r2SCAN+rVV10 gives a surface Hf atom (bonded to 5 O, and to O of the adsorbate; 1.7 Å below the adsorbate-free surface's top heavy atom) beside reacted acetic acid (split into C2H3O2 (on Hf) and H (on O)) on HfO2 (amorphous, bare surface) (surface concentration Γ = 0.84 nm⁻²) (remark: one small patch, and a learned potential made the glass; other products may be lower) a min. Hf-O bond distance of 2.05 Å, a longest Hf–O bond length of 2.21 Å and a bond length between surface Hf and adsorbate O of 2.01 Å.